First-principles data

crystal, case, method, remark, energy with respect to 0.5 SrTiO3 + 0.5 SrZrO3 in their perovskite phases [meV per formula unit]
"coherent, periodic (111) multilayer of perovskite-phase SrTiO3 and SrZrO3", "alternating layers 1 and 1 cation planes thick, mechanically free", HSE06 on r²SCAN+rVV10 geometries, not checked against measurements, 60.9